First-principles data

* MgRhGe2(1 3 0) (Cmcm): r2SCAN meta-GGA surface energy 1.0 J/m2
* Pb8Te(1 0 0) (I4/mmm): r2SCAN meta-GGA surface energy 0.3 J/m2
* C15H8O2NF3(2 0 -1) (Cc): r²SCAN+rVV10 surface energy 0.1 J/m2
* CrB-type TaB(0 1 0), alternative termination: r2SCAN meta-GGA surface energy 4.1 J/m2
* NaPd5Si2(1 0 1) (I4/mmm): r2SCAN meta-GGA surface energy 1.0 J/m2
* C14 WBe2(10-11): r2SCAN meta-GGA surface energy 3.6 J/m2
* LiCuTe (F-43m), (331) surface: r2SCAN meta-GGA surface energy 0.6 J/m2
* Mn5B3(1 0 2) (I4/mcm): r2SCAN meta-GGA surface energy 2.4 J/m2